DFT results

Calculations on the reaction RuCp2* + H* → Ru(Cp)* + CpH* on Ru(0001) with r2SCAN+rVV10//rev-vdW-DF2 (remark: the same calculation in rev-vdW-DF2 missed its lab check; the path may rise further; only an estimate, as no saddle converged) yield an activation barrier from the separately adsorbed reactants of 1.07 eV.